First-principles data

When inverse trirutile Cr$_{2}$WO$_{6}$ (P4$_{2}$/mnm) is calculated with r2SCAN+U, the magnetization M is 0.00 μ_B/atom.